Calculated properties

Crystal; Case; Functional; Remark; Result
Ru_3 on NH-terminated TiN(111), NH filling every site of the next N layer; lowest-energy structure found, unreacted with the surface; r2SCAN+rVV10; "this method missed its lab check; a much lower form counts as reacted only by a slightly stretched bond; the intact adatom is only metastable; rests on an intact structure that is metastable against reacting with the surface; an idealized termination"; "energy gain per atom on clustering of isolated adatoms (positive if clustering is favorable) 0.25 eV; detachment energy of one atom to an isolated adatom 1.00 eV"
product complex of the gas-phase silylation Mo(CH2CHCH2)Cp(CO)2 + Si2Cl6 → Mo(SiCl3)Cp(CO)2 + SiCl3CH2CHCH2; multiplicity = 1; r2SCAN-D4//ωB97X-D3(BJ); not checked against measurements; H_rel (298 K, separated reactants as zero) -88.3 kJ mol⁻¹
baddeleyite-type HfO2; C_i defect; r2SCAN with HSE06 band edges; a lower state may be missing; lowest stable charge state -2 e
Ni(CH2CHCH2)(ad) → Ni(CH2CHCH)(ad) + H(ad) on Al/Ni-terminated NiAl(110) precovered with Al(CH3) at 6.4 × 10¹⁴ cm⁻²; surface cell area 0.94 nm²; optB88-vdW//rev-vdW-DF2; "the same calculation in rev-vdW-DF2 missed its lab check on clean surfaces' barriers; the layer rearranges into a higher form than its reference, and a lower one may exist; it binds differently on the clean surface"; transition-state destabilization relative to the clean surface, both energies referenced to the gas (positive = less stable) 0.17 eV
XeF2* on bixbyite Y2O3(111) fluorinated with 3.1 bridging F per nm²; 0.52 intact molecules per nm²; r2SCAN+rVV10; at best metastable, as a reacted form is lower in r2SCAN+rVV10; "surface distortion energy 0.09 eV; E(adsorbate in adsorbed geometry) − E(relaxed free adsorbate) 0.05 eV; interaction energy (E_int) of the distorted fragments, adsorbate and surface -0.92 eV; E_ads,nl (nonlocal dispersion part of the adsorption energy) -0.22 eV; change in zero-point energy upon adsorption 0.02 eV; largest harmonic wavenumber of the adsorbed species 527 cm^-1"
gaseous PtCp2; name: bis(cyclopentadienyl)platinum; ωB97M-V//ωB97X-D3(BJ); -; "C-centred 2p character of the orbital holding the additional electron in the structurally rearranged anion 61 %; Pt-centred 5d character of the orbital holding the additional electron in the structurally rearranged anion 38 %; RMS radius of the excess-electron orbital in the rearranged anion 2.5 angstrom"
Br/Cu(111) at a coverage of 4.6 atoms/nm²; recoil ejection of CuBr from the surface, kick along the outward normal to the group CuBr as a whole with ligands that it shared with its neighbours, which has 9 Cu-Cu and 2 Br-Cu bonds to the surface and whose Cu lies 2.02 Å below the highest atom, 0.66 nm² cell at 0 K; r2SCAN meta-GGA; this method missed its lab check on differences between elements' cohesive energies; unrelaxed removal energy of neutral CuBr (all atoms fixed) 4.84 eV
the aqueous cleavage of the Si-N bond of Si(NH2)2F-NHSiH3 (a cluster model of silicon nitride) by NH2O⁻; 3 further explicit waters, etchant at 1 mol/L, associative path; ωB97M-V/SMD//B3LYP-D4; "this method missed its lab check; ωB97M-V's Si-N barriers are far below those from measured etch rates"; "ΔE‡_elec(gas) contribution to ΔG‡ (25 °C) 74.0 kJ mol⁻¹; continuum solvation contribution to the Gibbs energy of activation at 25 °C 2.9 kJ mol⁻¹; ΔZPE‡ at 25 °C -12.1 kJ mol⁻¹; thermal enthalpy part of the Gibbs energy barrier at 25 °C 1.7 kJ mol⁻¹; -TΔS term in the Gibbs free energy barrier at 25 °C -4.8 kJ mol⁻¹"